Calculated properties

Pb6SnS3Se4 [P1] by HSE12s → calculated largest gap near EF 0.374 eV, calculated gap between the highest occupied and lowest unoccupied levels 0.374 eV
Mo6CoPt intermetallic [P4/mmm], neutral cobalt vacancy (V_{Co}), supercell size: 32 atoms by BEEF-vdW → density of states within about 0.4 eV of the Fermi energy 1.003 states/eV per atom, near-EF spin polarization -8.49 %, net spin magnetisation per cell 2.801 μ_B, maximum spin magnetic moment on a single atom 0.942 μ_B
RbGaP (rubidium gallium phosphide) [C2/m], (010) surface, 5.9 Å thick by hybrid DFT (HSE06) → ionization potential 2.77 eV
Sc2In3GaN6 (scandium indium gallium nitride) [P3m1], mercury replacing indium (Hg_{In}) (site 1 of 3), 1 in every 9 substituted by DFT (PBEsol) (remark: doubtful) → net spin magnetisation per cell 0.374 μ_B, maximum spin magnetic moment on a single atom 0.040 μ_B
Ga5PAs3Sb [R3m], (11-20) surface, 6.1 Å thick by HISS → ionization potential 5.62 eV
VPd3 [P63/mmc], Ag substituting for Pd, 1 in 18 by hybrid DFT (HSE06) → net spin magnetisation per cell 12.48 μ_B
aluminium tetraoxycarbide [Cmc21], germanium replacing carbon (Ge_{C}), 1 in every 6 substituted by DFT (LDA) → calculated largest gap near EF 2.720 eV, calculated gap between the highest occupied and lowest unoccupied levels 2.720 eV
Sc6Se2Te3S [C2] by DFT (r2SCAN) → enthalpy of formation -1.61 eV/atom